Q: What does r2SCAN meta-GGA give for MnV₂S₃ in R3̄c?
A: The largest atomic moment is 4.16 μB, the magnetisation is 0.00 T and the lead of parallel spins over the best other order is -257 meV per magnetic atom.